With PBE0-D3(BJ), we obtain for gaseous GaMe2(iBu) a smallest Ga-C interatomic distance, central atom to ligand of 1.967 angstrom, a maximum centre–ligand Ga–C bond distance of 1.972 angstrom, a central Ga atomic charge from intrinsic atomic orbitals of 0.92 e and an atoms-in-molecules (AIM) charge of the central Ga atom of 1.31 e.
With ωB97X-D3(BJ), we obtain for gaseous GaMe2(acac)⁺ (doublet, cation of: (acetylacetonato)dimethylgallium) a shortest Ga–C bond length (central atom to ligand) of 1.934 angstrom, a center-to-ligand d_max(Ga–C) of 2.296 angstrom, a distance between the central Ga atom and a coordinating O atom of 1.854 angstrom, a carbon–gallium–carbon angle of 103 °, a smallest C–Ga–O valence angle of 98 ° and a largest ∠C–Ga–O of 127 °.
Calculations on gaseous GaCp⁺ (doublet, cation of: (cyclopentadienyl)gallium) with ωB97X-D3(BJ) yield a shortest Ga–C bond length (central atom to ligand) of 2.733 angstrom and a center-to-ligand d_max(Ga–C) of 2.762 angstrom.